DFT results

Compound	Space group	Theory	Result
Au₈BiCa₃	R3m	r²SCAN	average QTAIM atomic volume of Ca 14.0 Å^3; average QTAIM atomic volume of Au 23.2 Å^3; average QTAIM atomic volume of Bi 28.6 Å^3
LaPt₂Si₃	I4/mmm	r²SCAN	average QTAIM atomic volume of La 19.8 Å^3; average QTAIM atomic volume of Pt 22.9 Å^3; average QTAIM atomic volume of Si 14.9 Å^3
InMnTe₃Y	Pnma	r2SCAN+rVV10	average QTAIM atomic volume of Y 16.3 Å^3; average QTAIM atomic volume of Mn 15.5 Å^3; average QTAIM atomic volume of In 29.5 Å^3; average QTAIM atomic volume of Te 42.4 Å^3
F₇ReTl₂	C2/c	r²SCAN	average QTAIM atomic volume of Tl 28.7 Å^3; average QTAIM atomic volume of Re 9.7 Å^3; average QTAIM atomic volume of F 13.8 Å^3